Sn2Ge3SiC2 in No. 6
functional: PET-OMat-S (machine-learned potential)
remark: doubtful: the cell and its end members may not have kept one structure
alloy formation enthalpy from the Pm parent compounds Ge5SiC2 and Sn5SiC2: 8.391 meV/atom